Simulation summary

CaP₄O₁₁ (space group P2₁/c) | DFT-r2SCAN | F_vib including zero-point energy at 50 K: 99 meV/atom | F_vib including zero-point energy at 100 K: 98 meV/atom | F_vib including zero-point energy at 200 K: 90 meV/atom | F_vib including zero-point energy at 298 K: 75 meV/atom | F_vib including zero-point energy at 600 K: 2 meV/atom | F_vib including zero-point energy at 1000 K: -145 meV/atom
Ta₂O₅ (space group C2/m) | r2SCAN+rVV10 | F_vib including zero-point energy at 50 K: 68 meV/atom | F_vib including zero-point energy at 100 K: 66 meV/atom | F_vib including zero-point energy at 200 K: 56 meV/atom | F_vib including zero-point energy at 298 K: 39 meV/atom | F_vib including zero-point energy at 600 K: -50 meV/atom | F_vib including zero-point energy at 1000 K: -223 meV/atom
chalcopyrite ZnGeSb₂ (space group I4̄2d) | r2SCAN+rVV10 | F_vib including zero-point energy at 50 K: 26 meV/atom | F_vib including zero-point energy at 100 K: 20 meV/atom | F_vib including zero-point energy at 200 K: -3 meV/atom | F_vib including zero-point energy at 298 K: -38 meV/atom | F_vib including zero-point energy at 600 K: -188 meV/atom | F_vib including zero-point energy at 1000 K: -446 meV/atom
KMnP (space group P4/nmm) | DFT-r2SCAN | F_vib including zero-point energy at 50 K: 33 meV/atom | F_vib including zero-point energy at 100 K: 29 meV/atom | F_vib including zero-point energy at 200 K: 12 meV/atom | F_vib including zero-point energy at 298 K: -16 meV/atom | F_vib including zero-point energy at 600 K: -145 meV/atom | F_vib including zero-point energy at 1000 K: -375 meV/atom
Ba₂SrF₈ (space group C2/m) | DFT-r2SCAN | F_vib including zero-point energy at 50 K: 35 meV/atom | F_vib including zero-point energy at 100 K: 31 meV/atom | F_vib including zero-point energy at 200 K: 14 meV/atom | F_vib including zero-point energy at 298 K: -14 meV/atom | F_vib including zero-point energy at 600 K: -142 meV/atom | F_vib including zero-point energy at 1000 K: -370 meV/atom
Zn₃BeS₄ (space group I4̄2m) | DFT-r2SCAN | F_vib including zero-point energy at 50 K: 48 meV/atom | F_vib including zero-point energy at 100 K: 45 meV/atom | F_vib including zero-point energy at 200 K: 32 meV/atom | F_vib including zero-point energy at 298 K: 10 meV/atom | F_vib including zero-point energy at 600 K: -97 meV/atom | F_vib including zero-point energy at 1000 K: -297 meV/atom
Fe₂O₂(TeO₃) (space group P2₁/c) | r2SCAN+U | F_vib including zero-point energy at 50 K: 65 meV/atom | F_vib including zero-point energy at 100 K: 64 meV/atom | F_vib including zero-point energy at 200 K: 55 meV/atom | F_vib including zero-point energy at 298 K: 39 meV/atom | F_vib including zero-point energy at 600 K: -47 meV/atom | F_vib including zero-point energy at 1000 K: -217 meV/atom
3R-ZrCl₂ | r2SCAN+rVV10 | F_vib including zero-point energy at 50 K: 40 meV/atom | F_vib including zero-point energy at 100 K: 38 meV/atom | F_vib including zero-point energy at 200 K: 25 meV/atom | F_vib including zero-point energy at 298 K: 2 meV/atom | F_vib including zero-point energy at 600 K: -111 meV/atom | F_vib including zero-point energy at 1000 K: -319 meV/atom
BaZnCr₂O₈ (space group R3̄) | DFT-r2SCAN | F_vib including zero-point energy at 50 K: 72 meV/atom | F_vib including zero-point energy at 100 K: 70 meV/atom | F_vib including zero-point energy at 200 K: 58 meV/atom | F_vib including zero-point energy at 298 K: 39 meV/atom | F_vib including zero-point energy at 600 K: -54 meV/atom | F_vib including zero-point energy at 1000 K: -231 meV/atom
LaMg₂VN₄ (space group Pmn2₁) | DFT-r2SCAN | F_vib including zero-point energy at 50 K: 72 meV/atom | F_vib including zero-point energy at 100 K: 70 meV/atom | F_vib including zero-point energy at 200 K: 62 meV/atom | F_vib including zero-point energy at 298 K: 47 meV/atom | F_vib including zero-point energy at 600 K: -34 meV/atom | F_vib including zero-point energy at 1000 K: -196 meV/atom
PdAuF₆ (space group P1̄) | r2SCAN+rVV10 | F_vib including zero-point energy at 50 K: 51 meV/atom | F_vib including zero-point energy at 100 K: 48 meV/atom | F_vib including zero-point energy at 200 K: 34 meV/atom | F_vib including zero-point energy at 298 K: 11 meV/atom | F_vib including zero-point energy at 600 K: -98 meV/atom | F_vib including zero-point energy at 1000 K: -300 meV/atom
EuCuO₂ (space group R3̄m) | DFT-r2SCAN | F_vib including zero-point energy at 50 K: 50 meV/atom | F_vib including zero-point energy at 100 K: 47 meV/atom | F_vib including zero-point energy at 200 K: 32 meV/atom | F_vib including zero-point energy at 298 K: 8 meV/atom | F_vib including zero-point energy at 600 K: -104 meV/atom | F_vib including zero-point energy at 1000 K: -310 meV/atom
MgBeS₂ (space group I4̄2d) | DFT-r2SCAN | F_vib including zero-point energy at 50 K: 59 meV/atom | F_vib including zero-point energy at 100 K: 57 meV/atom | F_vib including zero-point energy at 200 K: 48 meV/atom | F_vib including zero-point energy at 298 K: 31 meV/atom | F_vib including zero-point energy at 600 K: -58 meV/atom | F_vib including zero-point energy at 1000 K: -234 meV/atom
CaAuAs (space group P6₃/mmc) | DFT-r2SCAN | F_vib including zero-point energy at 50 K: 21 meV/atom | F_vib including zero-point energy at 100 K: 14 meV/atom | F_vib including zero-point energy at 200 K: -13 meV/atom | F_vib including zero-point energy at 298 K: -52 meV/atom | F_vib including zero-point energy at 600 K: -214 meV/atom | F_vib including zero-point energy at 1000 K: -490 meV/atom
ordered In₀.₅Al₀.₅F₃ (space group R3̄) | DFT-r2SCAN | F_vib including zero-point energy at 50 K: 61 meV/atom | F_vib including zero-point energy at 100 K: 59 meV/atom | F_vib including zero-point energy at 200 K: 49 meV/atom | F_vib including zero-point energy at 298 K: 31 meV/atom | F_vib including zero-point energy at 600 K: -62 meV/atom | F_vib including zero-point energy at 1000 K: -240 meV/atom
WCo₃ (space group Pmmn) | DFT-r2SCAN | F_vib including zero-point energy at 50 K: 37 meV/atom | F_vib including zero-point energy at 100 K: 35 meV/atom | F_vib including zero-point energy at 200 K: 20 meV/atom | F_vib including zero-point energy at 298 K: -4 meV/atom | F_vib including zero-point energy at 600 K: -122 meV/atom | F_vib including zero-point energy at 1000 K: -337 meV/atom
Pt₂Sn₃ (space group P6₃/mmc) | DFT-r2SCAN | F_vib including zero-point energy at 50 K: 20 meV/atom | F_vib including zero-point energy at 100 K: 14 meV/atom | F_vib including zero-point energy at 200 K: -13 meV/atom | F_vib including zero-point energy at 298 K: -52 meV/atom | F_vib including zero-point energy at 600 K: -215 meV/atom | F_vib including zero-point energy at 1000 K: -491 meV/atom
ordered AgInTe₀.₅S₁.₅ (space group C2) | r2SCAN+rVV10 | F_vib including zero-point energy at 50 K: 27 meV/atom | F_vib including zero-point energy at 100 K: 20 meV/atom | F_vib including zero-point energy at 200 K: -6 meV/atom | F_vib including zero-point energy at 298 K: -43 meV/atom | F_vib including zero-point energy at 600 K: -199 meV/atom | F_vib including zero-point energy at 1000 K: -466 meV/atom
AgMgRhF₆ (space group P3̄1c) | DFT-r2SCAN | F_vib including zero-point energy at 50 K: 52 meV/atom | F_vib including zero-point energy at 100 K: 50 meV/atom | F_vib including zero-point energy at 200 K: 36 meV/atom | F_vib including zero-point energy at 298 K: 15 meV/atom | F_vib including zero-point energy at 600 K: -90 meV/atom | F_vib including zero-point energy at 1000 K: -287 meV/atom
K₂Mn(SeO₄)₂·2H₂O (space group P1̄) | r2SCAN+U | F_vib including zero-point energy at 50 K: 118 meV/atom | F_vib including zero-point energy at 100 K: 115 meV/atom | F_vib including zero-point energy at 200 K: 104 meV/atom | F_vib including zero-point energy at 298 K: 86 meV/atom | F_vib including zero-point energy at 600 K: -1 meV/atom | F_vib including zero-point energy at 1000 K: -165 meV/atom
In₃SeF₇ (space group P3m1) | r2SCAN+rVV10 | F_vib including zero-point energy at 50 K: 43 meV/atom | F_vib including zero-point energy at 100 K: 39 meV/atom | F_vib including zero-point energy at 200 K: 22 meV/atom | F_vib including zero-point energy at 298 K: -4 meV/atom | F_vib including zero-point energy at 600 K: -126 meV/atom | F_vib including zero-point energy at 1000 K: -345 meV/atom
GaNbO₄ (space group C2/m) | DFT-r2SCAN | F_vib including zero-point energy at 50 K: 72 meV/atom | F_vib including zero-point energy at 100 K: 71 meV/atom | F_vib including zero-point energy at 200 K: 63 meV/atom | F_vib including zero-point energy at 298 K: 48 meV/atom | F_vib including zero-point energy at 600 K: -32 meV/atom | F_vib including zero-point energy at 1000 K: -193 meV/atom
Ba₂InMoO₆ (space group I4/mmm) | r2SCAN+U | F_vib including zero-point energy at 50 K: 53 meV/atom | F_vib including zero-point energy at 100 K: 50 meV/atom | F_vib including zero-point energy at 200 K: 37 meV/atom | F_vib including zero-point energy at 298 K: 16 meV/atom | F_vib including zero-point energy at 600 K: -89 meV/atom | F_vib including zero-point energy at 1000 K: -286 meV/atom
BaPt(PO4)2 (space group C2/m) | DFT-r2SCAN | F_vib including zero-point energy at 50 K: 88 meV/atom | F_vib including zero-point energy at 100 K: 87 meV/atom | F_vib including zero-point energy at 200 K: 77 meV/atom | F_vib including zero-point energy at 298 K: 62 meV/atom | F_vib including zero-point energy at 600 K: -17 meV/atom | F_vib including zero-point energy at 1000 K: -173 meV/atom